We ran r2SCAN meta-GGA on BaSr2Si3O9 (P-1, #2) (absolute temperature 600 K) and found that its lattice thermal conductivity along the a axis within a single 100 nm grain is 0.94 W/(m·K), its b-axis lattice thermal conductivity of a single 100 nm grain is 0.93 W/(m·K) and its c-axis κ_ph within one 100 nm crystallite is 0.96 W/(m·K).
We ran r2SCAN with spin–orbit coupling on CsAuCl4 (C2/c, #15) and found that its carrier concentration n = p in the undoped material at 900 K is 5.7e+15 per cm³.
We ran r2SCAN meta-GGA on LaTa7O19 (P-6c2, #188) (remark: signs depend on the cell's orientation) and found that its 22 component of the linear electro-optic tensor r is -0.39 pm/V.
We ran HSE06 with spin–orbit coupling on CuSbS3 (R-3, #148) and found that its relaxation-time-normalized electrical conductivity of the undoped crystal at 600 K is 0.0017 ×10¹⁸ per Ω m s and its relaxation-time-normalized electrical conductivity of the undoped crystal at 900 K is 0.051 ×10¹⁸ per Ω m s.
We ran r2SCAN meta-GGA on LaMg6Zn6 (Immm) and found that its ħω_ph at 50% of cumulative ρ(77 K) is 12 meV.
When LaY15O24 (C2) is calculated with r2SCAN meta-GGA (remark: signs depend on the cell's orientation), the piezoelectric constant e34 is 0.02 C m⁻² and the piezoelectric constant e36 is 0.00 C m⁻².
When electrons in BaThBr6 (Pmma) is calculated with HSE06 with spin–orbit coupling, the absolute Seebeck coefficient S(T = 900 K) at doping level N = 1e+18 cm⁻³ is -731 μV K⁻¹, the absolute Seebeck coefficient S(T = 900 K) at doping level N = 1e+19 cm⁻³ is -533 μV K⁻¹, the absolute Seebeck coefficient S(T = 900 K) at doping level N = 1e+20 cm⁻³ is -336 μV K⁻¹ and the absolute Seebeck coefficient S(T = 900 K) at doping level N = 1e+21 cm⁻³ is -146 μV K⁻¹.
We ran r2SCAN meta-GGA on CaPtTeO6 (P312, #149) (absolute temperature 300 K) and found that its median group speed of heat-carrying modes in the direction of poorest heat conduction is 1.6 km s⁻¹ and its median phonon scattering time for heat-carrying modes in the direction of poorest heat conduction is 20 ps.